Computed values

Crystal  Symmetry  Case  Method  Remark  Result
GaN cluster model Ga(OH)2(H2O)-NHGa(OH)2(H2O) in the intermediate state of its Ga–N bond-breaking reaction with H2PO4⁻ in water  -  3 further explicit waters, etchant at 1 mol/L, a path on which the metal first binds the new group; at this point: with the bond whole and a new group other than water on the metal  B3LYP-D4/C-PCM  -  Ga(central)–N(leaving) bond length 1.979 Å
cyclic adsorbate cyclo[CH2CH2CH2CH2CH2CH2CH2CH] on a Rh(211) slab  -  -  rev-vdW-DF2  -  net atoms-in-molecules (AIM) charge of the adsorbate -0.03 e; ΔΦ upon adsorption (1 adsorbate per 1.07 nm²) -0.77 eV; top harmonic vibrational frequency of the adsorbed species 2971 cm⁻¹
SiH2(OH)-Si(SiH3)2GeH3 in an aqueous medium  -  starting species, no attack yet on the dash-marked bond  B3LYP-D4/C-PCM  -  Si–Si distance to the leaving group 2.344 Å
gas-phase dissociative ionization e⁻ + LaMeCl2 → LaMeCl + Cl⁺ + 2 e⁻  -  -  B2GP-PLYP-D3(BJ)//ωB97X-D3(BJ)  not checked against measurements  thermochemical reaction threshold ΔE(0 K) 18.12 eV
amorphous In-Ga-Zn oxide (In:Ga:Zn = 1:2:1)  -  In atom (bonded to 6 O at 2.07 to 2.33 Å), defect-free, quenched sample 1  HSE06 on r2SCAN geometries  such values missed their lab check, which had only other elements; a learned potential made the glass; the sign means little, as η is near 1  ¹¹⁵In NQCC (C_Q) 173 MHz
anatase TiO2 supercell of 12 formula units with 1 Ti replaced by Zn and 1 O vacancy  -  lowest-energy configuration found, zero stress, space group Cm, ideal anatase axes with a ≤ b  PBEsol  the same calculation in PBEsol on the r2SCAN+rVV10 structure missed its lab check  electronic dielectric constant along a 6.37; bb component of the electronic dielectric tensor 5.86; optical dielectric constant along the c axis 5.89
CHOH* -> COH* + H* on IrSi(011) with Si termination, in the b < a < c setting  -  -  RPBE//rev-vdW-DF2  -  transition-state energy relative to the adsorbed reactant 1.13 eV
amorphous SiO2 surface carrying 4.1 × 10¹⁴ OH/cm²  -  band of the antisymmetric C-H stretch of CH3 bonded to Si (6 modes per cell) at the reacting site after the step O-H* + SiMe3Cl → O-SiMe3* + HCl, 1.5 nm² surface cell  r2SCAN+rVV10  not checked against measurements; one small patch, and a learned potential made the glass; the product may have lower forms  per-cell infrared absorption intensity for light polarized normal to the surface 13 km/mol
zincblende Al0.75Sc0.25N with 18.8% Hf and 6.25% charge-compensating vacancies on the cation sublattice  -  no applied stress, one SQS realization with cell contents Al24Sc12Hf9N48  PBEsol  not checked against measurements  unit-cell edge length a 4.600 Å
amorphous InGaZnO4 (cooled at 3 K/ps)  -  O atom (bonded to 2 In and 2 Ga; 3.97 Å from the defect) at an O vacancy (charge +2; the missing O was bonded to 2 In and 1 Ga; nearest metals In at 2.5 Å, In at 2.6 Å, Ga at 2.6 Å, Ga at 3.2 Å and Zn at 3.2 Å)  r²SCAN  such values missed their lab check; a learned potential made the glass  nuclear quadrupole coupling constant C_Q of ¹⁷O -1.95 MHz; electric field gradient asymmetry parameter 0.79
gas-phase reaction InH2(SH) → InH + H2S  -  -  r2SCAN-D4//PBE0-D3(BJ)  not checked against measurements  molar enthalpy of reaction, Δ_rH_m, at 298 K 109.3 kJ/mol
non-crystalline Al2O3 with 7.2 surface OH groups per square nanometer  -  MoO2Cl2 adsorbed on a full inhibitor layer of 1,2,4-triazole (bound by triazole + OH* → C2H2N3* + H2O; 2.7 per nm²), less one molecule per cell,, surface cell area 1.11 nm²  optB88-vdW//r2SCAN+rVV10  not checked against measurements; one patch of a glass that a learned potential made; the slab has a lower form  non-dissociative adsorption energy (negative if bound) -1.46 eV
Y3Rh2Si3  Cmcm  r2SCAN-relaxed structure, a < b < c  r²SCAN  -  ballistic-limit conductance per cross-sectional area, current crossing the (001) plane 0.202 ×10¹⁵ S/m²; ballistic-limit conductance per cross-sectional area, current crossing the (100) plane 0.326 ×10¹⁵ S/m²; ballistic-limit conductance per cross-sectional area, current crossing the (010) plane 0.232 ×10¹⁵ S/m²; ballistic-limit conductance per cross-sectional area, current crossing the (110) plane 0.319 ×10¹⁵ S/m²; ballistic-limit conductance per cross-sectional area, current crossing the (101) plane 0.324 ×10¹⁵ S/m²; ballistic-limit conductance per cross-sectional area, current crossing the (011) plane 0.234 ×10¹⁵ S/m²
bare NiSi(010), in the setting Pnma, whose b is the shortest axis  -  C atom (in CO; bonded to O, and to Ni of the surface) of reacted Cr(CO)6 (split into C5CrO5 (on Ni and Si) and CO (on Ni)), coverage 0.89 per nm²  r2SCAN+rVV10  the thin slab distorts; the surface is metastable, as it has a lower form; other products may be lower  carbon–oxygen bond length 1.14 Å; distance from adsorbate C to the bonded surface Ni atom 1.79 Å; height above the topmost non-hydrogen atom of the adsorbate-free surface 1.9 Å
HfO2-on-SiO2 dielectric stack on the (001) surface of silicon  -  Si atom (bonded to 1 O at 1.66 Å and 3 Si at 2.33 to 2.43 Å; 5.1 Å from the defect's centre; 0.5 Å into the Si from the Si/SiO2 interface at the channel's upper face) at interstitial H (charge +1; 0.9 Å into the Si from the Si/SiO2 interface at the channel's upper face) in a stack  HSE06 ΔSCF  atoms' shifts narrowly missed their lab check; one small model of the interface; the frozen core made Si's shifts 12% too large in test molecules  Si 2p chemical shift relative to the same atom in the absence of the defect 0.29 eV
C_i near the SiO2/4H-SiC(1-100) interface  -  5.7 Å deep in a-SiO2 from interface 1, coordination 1 O + 1 Si (q = +2), 1 O + 2 Si (q = -2)  r²SCAN  one site in one model; includes a wider rearrangement of the stack; the same calculation in HSE06 missed its lab check  defect effective U parameter centered on charge state +1 0.20 eV; defect effective U parameter centered on charge state 0 2.84 eV